With SevenNet-l3i5 (machine-learned potential), we obtain for a substitutional sulfur impurity at the nitrogen site (site 2 of 3) in orthorhombic Sc₃InN₄ (No. 69) (1 of 16 replaced) a substitution energy E_sub of 0.69 eV.

Calculations on a substitutional tin impurity at the niobium site in orthorhombic Ta₂NbWMo₂ (No. 35) (1 of 4 replaced) with PET-MAD-S 1.6 (machine-learned potential) yield a substitution energy E_sub of 0.66 eV.

With PET-OMat-S (machine-learned potential), we obtain for Se substituting for Sb (next to 3 B and 1 Ga) in GaBSb2 (R3m) (1 in 14) a substitution energy E_sub of 0.56 eV.

Calculations on arsenic on a lattice site in trigonal Te (1 of 27 replaced) with PET-MAD-S 1.6+D3(BJ) (machine-learned potential) yield a substitution energy E_sub of 0.36 eV.

With rev-vdW-DF2, we obtain for a substitutional antimony impurity at the tin site in trigonal ZrSnSSe₃ (No. 156) (1 of 4 replaced) a substitution energy E_sub of 0.60 eV.

With SevenNet-0 (machine-learned potential), we obtain for a substitutional fluorine impurity at the oxygen site in rutile GeO₂ (1 of 16 replaced) a substitution energy E_sub of 0.15 eV.

With vdW-DF-cx, we obtain for a substitutional lead impurity at the aluminum site (site 2 of 4) in rhombohedral GaAl₄PSb₄ (No. 160) (1 of 16 replaced) (remark: doubtful: it includes the strain energy of another functional's geometry) a substitution energy E_sub of 1.08 eV.

With MACE-MPA-0 (machine-learned potential), we obtain for a substitutional carbon impurity at the nitrogen site (site 1 of 6) in trigonal YAl₃In₂N₆ (No. 156) (1 of 24 replaced) a substitution energy E_sub of 3.12 eV.